DFT results

compound; space group; system; functional; B0 [GPa]
La4As3S; Cmmm; -; r2SCAN; 73
Sc4Mg3Zn; P4/mmm; -; PBEsol; 57
Ga2TeS2; I4_1md; -; r2SCAN; 30
Ti5Mo3; Pmm2; -; r²SCAN+rVV10; 153
KNi4P2; R-3m; -; r2SCAN; 88
Sr2Ag5Al5; Pmmm; -; r2SCAN; 75
LiPd3In4; Im-3m; -; r2SCAN; 106
US2O9; P-1; -; r²SCAN+rVV10; 35
Zr8C5; R-3m; spin-paired calculation; r2SCAN; 159
Ho3Ga4; Immm; -; r²SCAN+rVV10; 81
Mn3WO6; R-3; -; r²SCAN+U; 138
Sr2Pd7ZnP3; I-4m2; -; r2SCAN; 120
Sc3ZrB8; P6/mmm; -; r2SCAN; 207
Ga2SeS; P-3m1; -; r²SCAN+D4; 33
La2Sb; I4/mmm; -; r²SCAN+rVV10; 53
CuGaTeS; I2_12_12_1; -; r2SCAN; 66